DFT results

| Formula | Space group | measured | Functional | Formation energy [eV per atom] |
|---|---|---|---|---|
| LaRhO3 | #62 | - | r2SCAN+D3 | -2.42 |
| Cs2TeI6 | Fm-3m | - | MS2 | -0.88 |
| CeOs4P12 | #204 | - | DFT-PBE | -0.65 |
| alpha-CuN3 | - | formation enthalpy = 281 kJ/mol | r2SCAN+D4 | 0.57 |